Simulation summary

Crystal  Symmetry  Case  Functional  Remark  Defect formation energy [eV]
C₃HfTi₂  I4/mmm, #139  neutral missing C atom (v_C) (next to 4 Hf and 2 Ti), 30-atom cell, chemical potentials of the pure elements  DFT (PBEsol)  -  0.83
AsGaIn₃P₃  P3m1, #156  neutral missing As atom (v_As), 32-atom cell, chemical potentials of the pure elements  r2SCAN meta-GGA  doubtful  2.50